Computed values

ωB97M-V//ωB97X-D3(BJ) gives gaseous CF3CFCH2OH (remark: not checked against measurements) an EA_adiab of 1.90 eV. r2SCAN-D4//ωB97X-D3(BJ) predicts that gaseous Mo(OAc)2 (name: bis(acetato)molybdenum) (remark: not checked against measurements; a ground state's spin is unsure) has an EA_adiab of 0.34 eV and a vertical detachment energy (VDE) of the anion of 2.47 eV.